monoclinic Ca3Tb2PuN6 [C2/m]; r²SCAN; μ_Pu (excl. 4f moments): 2.39 Bohr magnetons
ErVF6 [Fm-3m]; r²SCAN+U; μ_V (excl. 4f moments): 1.55 Bohr magnetons
Sm2US5 [Pnma]; r²SCAN; μ_U (excl. 4f moments): 1.85 Bohr magnetons
orthorhombic Ho3ReB7 [Cmcm]; r²SCAN; μ_Re (excl. 4f moments): 0.12 Bohr magnetons